PBEsol run on AsIr4La2P3 [P-4m2], neutral Ir vacancy (site 3 of 3), calculated in a cell of 30 atoms finished: density of states within about 0.4 eV of the Fermi energy = 0.479 states/eV per atom
BEEF-vdW run on Al2Cu4Ti3 [P-3m1], Ga-on-Al substitution, 1-in-8 replacement finished: density of states within about 0.4 eV of the Fermi energy = 0.588 states/eV per atom, spin polarization P close to the Fermi level = 12.26 %, M_tot per cell = 5.888 μ_B, maximum site-projected spin moment = 0.628 μ_B
HISS run on BNb4Si [P4/mcc], W-on-Nb substitution, 1-in-16 replacement (remark: doubtful: the cells may differ in a second way, such as a distortion that only some of them made, so their differences needn't come from the stated change) finished: density of states within about 0.4 eV of the Fermi energy = 0.330 states/eV per atom
PBEsol run on diplatinum silicide [I4/mmm] finished: density of states within about 0.4 eV of the Fermi energy = 0.266 states/eV per atom, VRH shear modulus G = 79.07 GPa, VRH-averaged elastic modulus E = 212.9 GPa, elastic stiffness c11 = 328.9 GPa, elastic stiffness c12 = 223.5 GPa, elastic stiffness c13 = 177.4 GPa
HSE06 run on ScFe4P2 [P42/mnm] finished: density of states within about 0.4 eV of the Fermi energy = 0.297 states/eV per atom, spin polarization P close to the Fermi level = -44.78 %, maximum site-projected spin moment = 2.740 μ_B
HISS run on As3Ti4 [I-43d] finished: density of states within about 0.4 eV of the Fermi energy = 0.590 states/eV per atom
PBEsol run on SnZr4 [Imma], Y-on-Zr substitution (11-fold site), dopant: Y, 12.5% finished: density of states within about 0.4 eV of the Fermi energy = 1.137 states/eV per atom
PBEsol run on Sn2HgS3 [I4/mmm], neutral Sn-on-S antisite (next to 4 Hg and 2 Sn), 30-atom cell finished: density of states within about 0.4 eV of the Fermi energy = 0.251 states/eV per atom